Relaxed structures from a DFT study of an adlayer of CHC on Al-terminated D023-ZrAl3(110)

They can include metastable forms and reference structures, such as a clean host or a free molecule. Learned potentials proposed many of the starting structures, and made any amorphous part.

A slab (Al66C2HZr18), relaxed in rev-vdW-DF2 with the first 48 atoms held:
87
Lattice="12.1265 0 0 -0.2084 12.1247 0 0 0 27.5" pbc="T T F"
Al 6.063 0 6
Al 0.993 1.01 6
Al 8.05 2.021 6
Al 2.979 3.031 6
Al 10.036 4.042 6
Al 4.966 5.052 6
Al -0.104 6.062 6
Al 6.952 7.073 6
Al 1.882 8.083 6
Al 8.938 9.094 6
Al 3.869 10.104 6
Al 10.925 11.114 6
Al 3.529 0.505 7.417
Zr 10.662 1.439 7.417
Zr 5.437 2.602 7.417
Al 0.444 3.537 7.417
Al 7.502 4.546 7.417
Zr 2.508 5.481 7.417
Zr 9.41 6.644 7.417
Al 4.416 7.579 7.417
Al 11.474 8.588 7.417
Zr 6.481 9.523 7.417
Zr 1.256 10.685 7.417
Al 8.389 11.62 7.417
Al 6.063 0 8.834
Al 0.993 1.01 8.834
Al 8.05 2.021 8.834
Al 2.979 3.031 8.834
Al 10.036 4.042 8.834
Al 4.966 5.052 8.834
Al -0.104 6.062 8.834
Al 6.952 7.073 8.834
Al 1.882 8.083 8.834
Al 8.938 9.094 8.834
Al 3.869 10.104 8.834
Al 10.925 11.114 8.834
Zr 3.451 0.581 10.25
Al 10.584 1.516 10.25
Al 5.515 2.525 10.25
Zr 0.522 3.46 10.25
Zr 7.423 4.623 10.25
Al 2.43 5.558 10.25
Al 9.488 6.567 10.25
Zr 4.495 7.502 10.25
Zr 11.396 8.665 10.25
Al 6.403 9.599 10.25
Al 1.334 10.608 10.25
Zr 8.467 11.543 10.25
Al 6.066 0.017 11.585
Al 8.037 2.019 11.586
Al 10.037 4.032 11.58
Al -0.098 6.072 11.621
Al 3.866 10.108 11.589
Al 0.993 1.006 11.711
Al 4.988 5.067 11.699
Al 6.952 7.067 11.715
Al 1.88 8.081 11.664
Al 8.966 9.098 11.723
Al 10.921 11.081 11.726
Al 2.939 3.005 11.768
Zr 10.621 1.41 13.033
Zr 2.506 5.509 13.024
Zr 6.495 9.564 13.034
Zr 5.401 2.643 13.103
Zr 9.441 6.62 13.063
Zr 1.275 10.674 13.088
Al 0.443 3.448 13.231
Al 4.5 7.573 13.308
Al 7.443 4.619 13.399
Al 11.47 8.597 13.399
Al 8.454 11.548 13.447
Al 3.429 0.61 13.481
Al 6.048 0.028 14.243
Al 8.017 2.019 14.241
Al 10.008 3.985 14.241
Al 3.907 10.121 14.25
Al 11.961 5.956 14.375
Al 0.959 1.051 14.528
Al 4.953 5.113 14.521
Al 6.951 7.095 14.508
Al 1.969 8.086 14.454
Al 8.974 9.088 14.546
Al 10.917 11.076 14.553
Al 2.816 3.209 14.747
C 1.655 6.215 15.123
C 2.584 5.189 15.438
H 3.343 5.398 16.232

A slab (Al66C2HZr18), relaxed in rev-vdW-DF2 with the first 48 atoms held:
87
Lattice="12.1265 0 0 -0.2084 12.1247 0 0 0 27.5" pbc="T T F"
Al 6.063 0 6
Al 0.993 1.01 6
Al 8.05 2.021 6
Al 2.979 3.031 6
Al 10.036 4.042 6
Al 4.966 5.052 6
Al -0.104 6.062 6
Al 6.952 7.073 6
Al 1.882 8.083 6
Al 8.938 9.094 6
Al 3.869 10.104 6
Al 10.925 11.114 6
Al 3.529 0.505 7.417
Zr 10.662 1.439 7.417
Zr 5.437 2.602 7.417
Al 0.444 3.537 7.417
Al 7.502 4.546 7.417
Zr 2.508 5.481 7.417
Zr 9.41 6.644 7.417
Al 4.416 7.579 7.417
Al 11.474 8.588 7.417
Zr 6.481 9.523 7.417
Zr 1.256 10.685 7.417
Al 8.389 11.62 7.417
Al 6.063 0 8.834
Al 0.993 1.01 8.834
Al 8.05 2.021 8.834
Al 2.979 3.031 8.834
Al 10.036 4.042 8.834
Al 4.966 5.052 8.834
Al -0.104 6.062 8.834
Al 6.952 7.073 8.834
Al 1.882 8.083 8.834
Al 8.938 9.094 8.834
Al 3.869 10.104 8.834
Al 10.925 11.114 8.834
Zr 3.451 0.581 10.25
Al 10.584 1.516 10.25
Al 5.515 2.525 10.25
Zr 0.522 3.46 10.25
Zr 7.423 4.623 10.25
Al 2.43 5.558 10.25
Al 9.488 6.567 10.25
Zr 4.495 7.502 10.25
Zr 11.396 8.665 10.25
Al 6.403 9.599 10.25
Al 1.334 10.608 10.25
Zr 8.467 11.543 10.25
Al 8.052 2.018 11.588
Al 10.033 4.032 11.582
Al -0.104 6.033 11.577
Al 1.897 8.093 11.639
Al 3.886 10.105 11.575
Al 5.864 12.119 11.592
Al 1.017 1.009 11.729
Al 2.959 3.024 11.732
Al 4.97 5.061 11.728
Al 6.93 7.062 11.722
Al 8.97 9.096 11.736
Al 10.896 11.118 11.704
Zr 5.456 2.574 13.046
Zr 9.389 6.565 13.012
Zr 10.673 1.446 13.067
Zr 2.48 5.528 13.081
Al 11.445 8.42 13.079
Zr 6.526 9.514 13.096
Zr 1.186 10.608 13.166
Al 0.502 3.515 13.346
Al 3.47 0.564 13.427
Al 7.423 4.576 13.405
Al 8.484 11.529 13.352
Al 4.487 7.527 13.458
Al 8.055 2.003 14.247
Al 10.019 4.015 14.237
Al 3.918 10.091 14.226
Al 5.872 12.122 14.248
Al 11.968 6.014 14.268
Al 1.82 8.109 14.399
Al 1.046 1.148 14.541
Al 2.99 3.051 14.534
Al 4.966 5.054 14.545
Al 6.97 7.023 14.557
Al 9.098 8.982 14.608
C -0.051 9.65 14.683
Al 10.963 11.444 14.767
C 10.883 9.576 15.518
H 10.978 9.372 16.596

A slab (Al66C2HZr18), relaxed in rev-vdW-DF2 with the first 48 atoms held:
87
Lattice="12.1265 0 0 -0.2084 12.1247 0 0 0 27.5" pbc="T T F"
Al 6.063 0 6
Al 0.993 1.01 6
Al 8.05 2.021 6
Al 2.979 3.031 6
Al 10.036 4.042 6
Al 4.966 5.052 6
Al -0.104 6.062 6
Al 6.952 7.073 6
Al 1.882 8.083 6
Al 8.938 9.094 6
Al 3.869 10.104 6
Al 10.925 11.114 6
Al 3.529 0.505 7.417
Zr 10.662 1.439 7.417
Zr 5.437 2.602 7.417
Al 0.444 3.537 7.417
Al 7.502 4.546 7.417
Zr 2.508 5.481 7.417
Zr 9.41 6.644 7.417
Al 4.416 7.579 7.417
Al 11.474 8.588 7.417
Zr 6.481 9.523 7.417
Zr 1.256 10.685 7.417
Al 8.389 11.62 7.417
Al 6.063 0 8.834
Al 0.993 1.01 8.834
Al 8.05 2.021 8.834
Al 2.979 3.031 8.834
Al 10.036 4.042 8.834
Al 4.966 5.052 8.834
Al -0.104 6.062 8.834
Al 6.952 7.073 8.834
Al 1.882 8.083 8.834
Al 8.938 9.094 8.834
Al 3.869 10.104 8.834
Al 10.925 11.114 8.834
Zr 3.451 0.581 10.25
Al 10.584 1.516 10.25
Al 5.515 2.525 10.25
Zr 0.522 3.46 10.25
Zr 7.423 4.623 10.25
Al 2.43 5.558 10.25
Al 9.488 6.567 10.25
Zr 4.495 7.502 10.25
Zr 11.396 8.665 10.25
Al 6.403 9.599 10.25
Al 1.334 10.608 10.25
Zr 8.467 11.543 10.25
Al 8.046 2.034 11.588
Al 10.057 4.031 11.563
Al 1.872 8.086 11.588
Al 3.876 10.108 11.584
Al 5.851 12.116 11.586
Al 0.999 1.042 11.725
Al 2.947 3.032 11.731
Al 4.952 5.057 11.716
Al -0.101 6.053 11.663
Al 8.964 9.108 11.748
Al 10.922 11.116 11.704
Al 6.926 7.042 11.755
Zr 5.412 2.569 13.039
Zr 9.421 6.591 13.014
Zr 1.289 10.71 13.032
Zr 10.644 1.445 13.071
Zr 2.487 5.508 13.095
Zr 6.5 9.5 13.082
Al 11.491 8.649 13.229
Al 7.377 4.565 13.296
Al 3.453 0.581 13.438
Al 8.464 11.54 13.418
Al 0.43 3.559 13.454
Al 4.507 7.497 13.461
Al 8.003 1.997 14.242
Al 9.893 4.028 14.215
Al 1.905 8.133 14.249
Al 3.89 10.102 14.24
Al 5.855 12.1 14.242
Al 11.987 6.227 14.457
Al 10.936 11.065 14.518
Al 0.992 1.044 14.55
Al 2.939 3.033 14.557
Al 4.984 5.039 14.557
Al 8.987 9.02 14.693
Al 7.077 7.048 14.753
C 9.088 7.077 15.226
C 10.13 6.094 15.333
H 9.988 5.289 16.096

A slab (Al66C2HZr18), relaxed in rev-vdW-DF2 with the first 48 atoms held:
87
Lattice="12.1265 0 0 -0.2084 12.1247 0 0 0 27.5" pbc="T T F"
Al 6.063 0 6
Al 0.993 1.01 6
Al 8.05 2.021 6
Al 2.979 3.031 6
Al 10.036 4.042 6
Al 4.966 5.052 6
Al -0.104 6.062 6
Al 6.952 7.073 6
Al 1.882 8.083 6
Al 8.938 9.094 6
Al 3.869 10.104 6
Al 10.925 11.114 6
Al 3.529 0.505 7.417
Zr 10.662 1.439 7.417
Zr 5.437 2.602 7.417
Al 0.444 3.537 7.417
Al 7.502 4.546 7.417
Zr 2.508 5.481 7.417
Zr 9.41 6.644 7.417
Al 4.416 7.579 7.417
Al 11.474 8.588 7.417
Zr 6.481 9.523 7.417
Zr 1.256 10.685 7.417
Al 8.389 11.62 7.417
Al 6.063 0 8.834
Al 0.993 1.01 8.834
Al 8.05 2.021 8.834
Al 2.979 3.031 8.834
Al 10.036 4.042 8.834
Al 4.966 5.052 8.834
Al -0.104 6.062 8.834
Al 6.952 7.073 8.834
Al 1.882 8.083 8.834
Al 8.938 9.094 8.834
Al 3.869 10.104 8.834
Al 10.925 11.114 8.834
Zr 3.451 0.581 10.25
Al 10.584 1.516 10.25
Al 5.515 2.525 10.25
Zr 0.522 3.46 10.25
Zr 7.423 4.623 10.25
Al 2.43 5.558 10.25
Al 9.488 6.567 10.25
Zr 4.495 7.502 10.25
Zr 11.396 8.665 10.25
Al 6.403 9.599 10.25
Al 1.334 10.608 10.25
Zr 8.467 11.543 10.25
Al 6.055 0.006 11.583
Al 8.045 2.03 11.593
Al 10.044 4.053 11.587
Al 12.018 6.063 11.592
Al 1.897 8.071 11.589
Al 1.005 1.016 11.719
Al 2.966 3.005 11.723
Al 4.961 5.04 11.699
Al 6.917 7.054 11.748
Al 8.985 9.094 11.698
Al 3.877 10.137 11.651
Al 10.912 11.101 11.722
Zr 10.659 1.463 13.049
Zr 2.476 5.47 13.047
Zr 6.525 9.586 13.009
Zr 5.441 2.564 13.076
Zr 9.363 6.658 13.1
Zr 1.275 10.642 13.058
Al 3.47 0.551 13.327
Al 4.341 7.576 13.317
Al 0.506 3.458 13.431
Al 7.388 4.608 13.431
Al 11.39 8.64 13.354
Al 8.511 11.568 13.396
Al 9.995 4.04 14.246
Al 11.964 6.022 14.244
Al 5.867 12.031 14.236
Al 8.057 1.993 14.251
Al 1.73 8.005 14.263
Al 4.923 5.051 14.513
Al 9.022 9.117 14.533
Al 3.586 10.076 14.505
Al 10.947 11.115 14.541
Al 1.019 0.995 14.555
Al 2.966 2.996 14.562
Al 6.785 7.177 14.704
C 5.352 8.677 14.717
C 5.444 10.072 15.172
H 5.939 10.241 16.139

A slab (Al66C2HZr18), relaxed in rev-vdW-DF2 with the first 48 atoms held:
87
Lattice="12.1265 0 0 -0.2084 12.1247 0 0 0 27.5" pbc="T T F"
Al 6.063 0 6
Al 0.993 1.01 6
Al 8.05 2.021 6
Al 2.979 3.031 6
Al 10.036 4.042 6
Al 4.966 5.052 6
Al -0.104 6.062 6
Al 6.952 7.073 6
Al 1.882 8.083 6
Al 8.938 9.094 6
Al 3.869 10.104 6
Al 10.925 11.114 6
Al 3.529 0.505 7.417
Zr 10.662 1.439 7.417
Zr 5.437 2.602 7.417
Al 0.444 3.537 7.417
Al 7.502 4.546 7.417
Zr 2.508 5.481 7.417
Zr 9.41 6.644 7.417
Al 4.416 7.579 7.417
Al 11.474 8.588 7.417
Zr 6.481 9.523 7.417
Zr 1.256 10.685 7.417
Al 8.389 11.62 7.417
Al 6.063 0 8.834
Al 0.993 1.01 8.834
Al 8.05 2.021 8.834
Al 2.979 3.031 8.834
Al 10.036 4.042 8.834
Al 4.966 5.052 8.834
Al -0.104 6.062 8.834
Al 6.952 7.073 8.834
Al 1.882 8.083 8.834
Al 8.938 9.094 8.834
Al 3.869 10.104 8.834
Al 10.925 11.114 8.834
Zr 3.451 0.581 10.25
Al 10.584 1.516 10.25
Al 5.515 2.525 10.25
Zr 0.522 3.46 10.25
Zr 7.423 4.623 10.25
Al 2.43 5.558 10.25
Al 9.488 6.567 10.25
Zr 4.495 7.502 10.25
Zr 11.396 8.665 10.25
Al 6.403 9.599 10.25
Al 1.334 10.608 10.25
Zr 8.467 11.543 10.25
Al 6.063 0.006 11.589
Al 8.044 2.05 11.576
Al 10.055 4.053 11.627
Al -0.103 6.064 11.568
Al 1.887 8.09 11.582
Al 3.872 10.112 11.585
Al 1.002 1.019 11.717
Al 2.964 3.012 11.71
Al 4.957 5.042 11.671
Al 8.945 9.082 11.715
Al 10.906 11.095 11.723
Al 6.93 7.04 11.774
Zr 10.637 1.462 13.047
Zr 2.512 5.494 13.021
Zr 5.429 2.581 13.053
Zr 9.405 6.622 13.122
Zr 6.477 9.544 13.067
Zr 1.268 10.677 13.053
Al 7.41 4.522 13.234
Al 4.445 7.53 13.344
Al 8.448 11.571 13.344
Al 3.45 0.571 13.41
Al 0.541 3.483 13.381
Al 11.397 8.675 13.466
Al 8.037 1.929 14.241
Al -0.016 6.074 14.202
Al 1.883 8.092 14.235
Al 3.863 10.115 14.246
Al 5.833 12.111 14.245
Al 10.18 3.908 14.393
Al 0.987 1.025 14.542
Al 2.975 3.034 14.543
Al 4.95 5.055 14.478
Al 8.91 9.184 14.519
Al 10.915 11.146 14.535
Al 6.811 7.249 14.731
C 8.707 5.1 14.777
C 8.326 6.219 15.481
H 8.846 6.495 16.414

A slab (Al66C8H4Zr18), relaxed in rev-vdW-DF2 with the first 48 atoms held:
96
Lattice="12.1265 0 0 -0.2084 12.1247 0 0 0 27.5" pbc="T T F"
Al 6.063 0 6
Al 0.993 1.01 6
Al 8.05 2.021 6
Al 2.979 3.031 6
Al 10.036 4.042 6
Al 4.966 5.052 6
Al -0.104 6.062 6
Al 6.952 7.073 6
Al 1.882 8.083 6
Al 8.938 9.094 6
Al 3.869 10.104 6
Al 10.925 11.114 6
Al 3.529 0.505 7.417
Zr 10.662 1.439 7.417
Zr 5.437 2.602 7.417
Al 0.444 3.537 7.417
Al 7.502 4.546 7.417
Zr 2.508 5.481 7.417
Zr 9.41 6.644 7.417
Al 4.416 7.579 7.417
Al 11.474 8.588 7.417
Zr 6.481 9.523 7.417
Zr 1.256 10.685 7.417
Al 8.389 11.62 7.417
Al 6.063 0 8.834
Al 0.993 1.01 8.834
Al 8.05 2.021 8.834
Al 2.979 3.031 8.834
Al 10.036 4.042 8.834
Al 4.966 5.052 8.834
Al -0.104 6.062 8.834
Al 6.952 7.073 8.834
Al 1.882 8.083 8.834
Al 8.938 9.094 8.834
Al 3.869 10.104 8.834
Al 10.925 11.114 8.834
Zr 3.451 0.581 10.25
Al 10.584 1.516 10.25
Al 5.515 2.525 10.25
Zr 0.522 3.46 10.25
Zr 7.423 4.623 10.25
Al 2.43 5.558 10.25
Al 9.488 6.567 10.25
Zr 4.495 7.502 10.25
Zr 11.396 8.665 10.25
Al 6.403 9.599 10.25
Al 1.334 10.608 10.25
Zr 8.467 11.543 10.25
Al 8.043 2.046 11.584
Al 10.065 4.061 11.614
Al -0.097 6.077 11.611
Al 3.864 10.147 11.591
Al 6.098 0.036 11.681
Al 0.987 0.988 11.689
Al 2.946 2.985 11.748
Al 4.955 5.026 11.658
Al 1.884 8.077 11.668
Al 10.914 11.078 11.704
Al 6.909 7.043 11.806
Al 8.938 9.086 11.751
Zr 10.638 1.451 12.98
Zr 2.51 5.468 13.03
Zr 9.402 6.633 13.132
Zr 6.436 9.587 13.064
Zr 1.235 10.646 13.095
Al 3.463 0.418 13.243
Zr 5.374 2.62 13.162
Al 0.486 3.434 13.233
Al 7.464 4.487 13.235
Al 4.4 7.576 13.152
Al 8.469 11.606 13.213
Al 11.431 8.609 13.435
Al 8.14 1.911 14.265
Al -0.069 5.917 14.339
Al 3.884 9.97 14.269
Al 10.183 3.857 14.427
Al 0.944 1.022 14.507
Al 4.95 5.217 14.453
Al 1.928 8.096 14.466
Al 10.873 11.14 14.533
Al 8.9 9.216 14.663
Al 6.097 12.101 14.684
C 4.661 1.088 14.754
C 8.737 5.108 14.775
Al 6.724 7.244 14.924
Al 2.638 3.235 14.983
C 1.721 6.247 15.131
C 6.971 9.189 15.275
C 8.395 6.276 15.422
C 6.02 10.241 15.433
C 4.29 2.22 15.471
C 2.668 5.23 15.456
H 3.444 5.479 16.225
H 5.192 10.079 16.169
H 4.826 2.459 16.405
H 8.894 6.548 16.366

A slab (Al66C8H4Zr18), relaxed in rev-vdW-DF2 with the first 48 atoms held:
96
Lattice="12.1265 0 0 -0.2084 12.1247 0 0 0 27.5" pbc="T T F"
Al 6.063 0 6
Al 0.993 1.01 6
Al 8.05 2.021 6
Al 2.979 3.031 6
Al 10.036 4.042 6
Al 4.966 5.052 6
Al -0.104 6.062 6
Al 6.952 7.073 6
Al 1.882 8.083 6
Al 8.938 9.094 6
Al 3.869 10.104 6
Al 10.925 11.114 6
Al 3.529 0.505 7.417
Zr 10.662 1.439 7.417
Zr 5.437 2.602 7.417
Al 0.444 3.537 7.417
Al 7.502 4.546 7.417
Zr 2.508 5.481 7.417
Zr 9.41 6.644 7.417
Al 4.416 7.579 7.417
Al 11.474 8.588 7.417
Zr 6.481 9.523 7.417
Zr 1.256 10.685 7.417
Al 8.389 11.62 7.417
Al 6.063 0 8.834
Al 0.993 1.01 8.834
Al 8.05 2.021 8.834
Al 2.979 3.031 8.834
Al 10.036 4.042 8.834
Al 4.966 5.052 8.834
Al -0.104 6.062 8.834
Al 6.952 7.073 8.834
Al 1.882 8.083 8.834
Al 8.938 9.094 8.834
Al 3.869 10.104 8.834
Al 10.925 11.114 8.834
Zr 3.451 0.581 10.25
Al 10.584 1.516 10.25
Al 5.515 2.525 10.25
Zr 0.522 3.46 10.25
Zr 7.423 4.623 10.25
Al 2.43 5.558 10.25
Al 9.488 6.567 10.25
Zr 4.495 7.502 10.25
Zr 11.396 8.665 10.25
Al 6.403 9.599 10.25
Al 1.334 10.608 10.25
Zr 8.467 11.543 10.25
Al 8.036 2.034 11.582
Al 10.041 4.048 11.594
Al -0.087 6.075 11.616
Al 3.879 10.133 11.603
Al 6.111 0.019 11.681
Al 0.939 0.979 11.695
Al 4.96 5.05 11.667
Al 6.929 7.059 11.745
Al 1.896 8.077 11.669
Al 8.953 9.071 11.713
Al 2.936 2.961 11.791
Al 10.916 11.07 11.773
Zr 6.434 9.546 13.046
Al 8.405 11.497 12.979
Zr 10.551 1.393 13.141
Zr 5.42 2.665 13.105
Zr 2.491 5.462 13.053
Zr 9.45 6.644 13.077
Al 4.429 7.555 13.142
Zr 1.283 10.663 13.143
Al 3.634 0.371 13.316
Al 0.426 3.403 13.256
Al 11.504 8.555 13.329
Al 7.41 4.749 13.384
Al 8.085 2.348 14.268
Al 10.061 4.087 14.272
Al 3.935 9.934 14.298
Al 12.01 5.94 14.379
Al 1.089 1.007 14.479
Al 4.939 5.233 14.483
Al 1.96 8.067 14.487
Al 8.915 9.032 14.615
C 8.672 0.484 14.664
Al 6.965 7.156 14.742
Al 11.031 11.051 14.681
C 4.949 1.125 14.777
Al 6.359 12.069 14.757
Al 2.752 3.177 14.922
C 1.712 6.198 15.132
C 7.011 9.117 15.234
C 9.861 0.183 15.376
C 4.473 2.261 15.444
C 6.064 10.177 15.403
C 2.671 5.178 15.454
H 5.285 10.081 16.198
H 3.402 5.407 16.269
H 10.032 0.651 16.361
H 4.985 2.585 16.367

A slab (Al66C8H4Zr18), relaxed in rev-vdW-DF2 with the first 48 atoms held:
96
Lattice="12.1265 0 0 -0.2084 12.1247 0 0 0 27.5" pbc="T T F"
Al 6.063 0 6
Al 0.993 1.01 6
Al 8.05 2.021 6
Al 2.979 3.031 6
Al 10.036 4.042 6
Al 4.966 5.052 6
Al -0.104 6.062 6
Al 6.952 7.073 6
Al 1.882 8.083 6
Al 8.938 9.094 6
Al 3.869 10.104 6
Al 10.925 11.114 6
Al 3.529 0.505 7.417
Zr 10.662 1.439 7.417
Zr 5.437 2.602 7.417
Al 0.444 3.537 7.417
Al 7.502 4.546 7.417
Zr 2.508 5.481 7.417
Zr 9.41 6.644 7.417
Al 4.416 7.579 7.417
Al 11.474 8.588 7.417
Zr 6.481 9.523 7.417
Zr 1.256 10.685 7.417
Al 8.389 11.62 7.417
Al 6.063 0 8.834
Al 0.993 1.01 8.834
Al 8.05 2.021 8.834
Al 2.979 3.031 8.834
Al 10.036 4.042 8.834
Al 4.966 5.052 8.834
Al -0.104 6.062 8.834
Al 6.952 7.073 8.834
Al 1.882 8.083 8.834
Al 8.938 9.094 8.834
Al 3.869 10.104 8.834
Al 10.925 11.114 8.834
Zr 3.451 0.581 10.25
Al 10.584 1.516 10.25
Al 5.515 2.525 10.25
Zr 0.522 3.46 10.25
Zr 7.423 4.623 10.25
Al 2.43 5.558 10.25
Al 9.488 6.567 10.25
Zr 4.495 7.502 10.25
Zr 11.396 8.665 10.25
Al 6.403 9.599 10.25
Al 1.334 10.608 10.25
Zr 8.467 11.543 10.25
Al 3.859 10.129 11.543
Al 8.076 2.039 11.649
Al 12.008 6.093 11.602
Al 1.912 8.112 11.625
Al 5.85 12.122 11.643
Al 1.003 0.994 11.687
Al 2.975 2.992 11.727
Al 10.084 4.057 11.677
Al 4.963 5.021 11.698
Al 6.914 7.033 11.732
Al 8.915 9.098 11.719
Al 10.88 11.09 11.782
Zr 2.482 5.503 12.994
Zr 6.417 9.495 13.01
Zr 10.683 1.494 13.063
Zr 5.463 2.555 13.11
Zr 9.338 6.662 13.127
Zr 1.22 10.696 13.141
Al 8.359 11.631 13.11
Al 7.459 4.452 13.23
Al 11.398 8.541 13.224
Al 0.539 3.522 13.259
Al 4.459 7.445 13.279
Al 3.54 0.511 13.471
Al 3.898 9.961 14.177
Al -0.023 5.941 14.294
Al 8.07 1.897 14.442
Al 1.988 7.945 14.421
Al 5.964 12.087 14.428
Al 1.004 1.13 14.483
Al 2.972 3.074 14.527
Al 4.946 5.057 14.529
Al 8.826 9.215 14.626
Al 10.26 3.995 14.725
C 8.663 5.148 14.708
C 0.505 9.178 14.769
Al 10.59 11.273 14.916
Al 6.659 7.266 15.007
C 9.886 2.121 15.223
C 6.911 9.245 15.257
C 5.929 10.279 15.32
C 8.337 6.295 15.42
C 10.826 1.084 15.474
C 0.134 10.316 15.456
H 5.074 10.094 16.029
H 11.612 1.289 16.248
H 8.883 6.535 16.347
H 0.651 10.57 16.397

A slab (Al66C8H4Zr18), relaxed in rev-vdW-DF2 with the first 48 atoms held:
96
Lattice="12.1265 0 0 -0.2084 12.1247 0 0 0 27.5" pbc="T T F"
Al 6.063 0 6
Al 0.993 1.01 6
Al 8.05 2.021 6
Al 2.979 3.031 6
Al 10.036 4.042 6
Al 4.966 5.052 6
Al -0.104 6.062 6
Al 6.952 7.073 6
Al 1.882 8.083 6
Al 8.938 9.094 6
Al 3.869 10.104 6
Al 10.925 11.114 6
Al 3.529 0.505 7.417
Zr 10.662 1.439 7.417
Zr 5.437 2.602 7.417
Al 0.444 3.537 7.417
Al 7.502 4.546 7.417
Zr 2.508 5.481 7.417
Zr 9.41 6.644 7.417
Al 4.416 7.579 7.417
Al 11.474 8.588 7.417
Zr 6.481 9.523 7.417
Zr 1.256 10.685 7.417
Al 8.389 11.62 7.417
Al 6.063 0 8.834
Al 0.993 1.01 8.834
Al 8.05 2.021 8.834
Al 2.979 3.031 8.834
Al 10.036 4.042 8.834
Al 4.966 5.052 8.834
Al -0.104 6.062 8.834
Al 6.952 7.073 8.834
Al 1.882 8.083 8.834
Al 8.938 9.094 8.834
Al 3.869 10.104 8.834
Al 10.925 11.114 8.834
Zr 3.451 0.581 10.25
Al 10.584 1.516 10.25
Al 5.515 2.525 10.25
Zr 0.522 3.46 10.25
Zr 7.423 4.623 10.25
Al 2.43 5.558 10.25
Al 9.488 6.567 10.25
Zr 4.495 7.502 10.25
Zr 11.396 8.665 10.25
Al 6.403 9.599 10.25
Al 1.334 10.608 10.25
Zr 8.467 11.543 10.25
Al 6.066 0.011 11.648
Al 8.055 2.027 11.628
Al -0.095 6.073 11.644
Al 3.85 10.133 11.564
Al 0.997 1.009 11.669
Al 10.036 4.032 11.652
Al 4.987 5.03 11.704
Al 1.929 8.098 11.684
Al 8.942 9.09 11.737
Al 2.948 2.992 11.799
Al 6.941 7.033 11.76
Al 10.884 11.086 11.753
Zr 10.661 1.451 13.043
Zr 2.503 5.521 13.037
Zr 6.426 9.539 12.982
Al 0.457 3.538 13.141
Zr 9.401 6.634 13.139
Zr 1.201 10.742 13.132
Al 8.376 11.603 13.123
Zr 5.45 2.614 13.166
Al 4.489 7.507 13.221
Al 11.462 8.494 13.217
Al 7.506 4.549 13.373
Al 3.556 0.507 13.476
Al 3.91 9.952 14.212
Al 8.026 1.94 14.403
Al 12.02 5.915 14.425
Al 5.982 12.07 14.445
Al 0.993 1.166 14.469
Al 10.077 4.055 14.46
Al 4.988 5.104 14.546
Al 2.898 3.145 14.724
Al 6.937 7.188 14.746
Al 2.058 8.007 14.706
Al 8.862 9.139 14.678
C 0.491 9.226 14.728
Al 10.57 11.323 14.969
C 9.854 2.198 15.121
C 1.719 6.112 15.201
C 6.92 9.204 15.189
C 5.928 10.22 15.314
C 2.676 5.083 15.42
C 0.135 10.361 15.445
C 10.806 1.186 15.453
H 5.116 10.044 16.067
H 11.563 1.427 16.242
H 3.445 5.283 16.211
H 0.67 10.597 16.38

A slab (Al66C12H6Zr18), relaxed in rev-vdW-DF2 with the first 48 atoms held:
102
Lattice="12.1265 0 0 -0.2084 12.1247 0 0 0 27.5" pbc="T T F"
Al 6.063 0 6
Al 0.993 1.01 6
Al 8.05 2.021 6
Al 2.979 3.031 6
Al 10.036 4.042 6
Al 4.966 5.052 6
Al -0.104 6.062 6
Al 6.952 7.073 6
Al 1.882 8.083 6
Al 8.938 9.094 6
Al 3.869 10.104 6
Al 10.925 11.114 6
Al 3.529 0.505 7.417
Zr 10.662 1.439 7.417
Zr 5.437 2.602 7.417
Al 0.444 3.537 7.417
Al 7.502 4.546 7.417
Zr 2.508 5.481 7.417
Zr 9.41 6.644 7.417
Al 4.416 7.579 7.417
Al 11.474 8.588 7.417
Zr 6.481 9.523 7.417
Zr 1.256 10.685 7.417
Al 8.389 11.62 7.417
Al 6.063 0 8.834
Al 0.993 1.01 8.834
Al 8.05 2.021 8.834
Al 2.979 3.031 8.834
Al 10.036 4.042 8.834
Al 4.966 5.052 8.834
Al -0.104 6.062 8.834
Al 6.952 7.073 8.834
Al 1.882 8.083 8.834
Al 8.938 9.094 8.834
Al 3.869 10.104 8.834
Al 10.925 11.114 8.834
Zr 3.451 0.581 10.25
Al 10.584 1.516 10.25
Al 5.515 2.525 10.25
Zr 0.522 3.46 10.25
Zr 7.423 4.623 10.25
Al 2.43 5.558 10.25
Al 9.488 6.567 10.25
Zr 4.495 7.502 10.25
Zr 11.396 8.665 10.25
Al 6.403 9.599 10.25
Al 1.334 10.608 10.25
Zr 8.467 11.543 10.25
Al 8.044 2.047 11.593
Al 12.016 6.088 11.593
Al 3.862 10.13 11.593
Al 6.108 0.015 11.669
Al 0.979 0.985 11.725
Al 10.081 4.056 11.669
Al 4.952 5.026 11.725
Al 1.927 8.098 11.669
Al 8.925 9.068 11.725
Al 2.938 2.989 11.764
Al 6.911 7.031 11.764
Al 10.883 11.073 11.764
Zr 10.621 1.452 13.036
Zr 2.467 5.494 13.036
Zr 6.44 9.535 13.036
Zr 5.363 2.573 13.136
Al 0.475 3.485 13.147
Zr 9.336 6.614 13.136
Al 4.448 7.526 13.148
Zr 1.182 10.656 13.136
Al 8.421 11.568 13.147
Al 3.49 0.368 13.198
Al 7.463 4.409 13.197
Al 11.437 8.45 13.197
Al 8.13 1.858 14.274
Al -0.023 5.899 14.275
Al 3.949 9.941 14.274
Al 0.945 1.105 14.622
Al 4.917 5.146 14.623
Al 8.891 9.188 14.622
C 4.695 0.972 14.711
Al 10.321 3.952 14.675
C 8.668 5.013 14.711
Al 2.167 7.993 14.675
C 0.514 9.055 14.711
Al 6.14 12.035 14.674
Al 2.73 3.164 14.921
Al 6.703 7.206 14.92
Al 10.676 11.248 14.921
C 11.166 1.058 15.259
C 3.011 5.1 15.259
C 6.985 9.142 15.259
C 4.364 2.138 15.391
C 10.229 2.107 15.418
C 2.074 6.148 15.418
C 8.336 6.179 15.391
C 0.183 10.221 15.391
C 6.047 10.19 15.418
H 9.379 1.945 16.138
H 1.225 5.986 16.138
H 5.198 10.028 16.138
H 4.873 2.391 16.337
H 8.845 6.431 16.337
H 0.692 10.474 16.336
